Computed values

| Crystal | Space group | Theory | Result |
|---|---|---|---|
| TlPuBr6 | R-3 | r2SCAN+rVV10 | size of the spin moment per plutonium atom with spin-orbit interaction included 3.26 μ_B |
| CoAuZn6 | P-1 | r²SCAN | size of the spin moment per cobalt atom with spin-orbit interaction included 1.72 μ_B |
| Rb2CoTe3O12 | R-3m | r²SCAN | size of the spin moment per cobalt atom with spin-orbit interaction included 0.80 μ_B |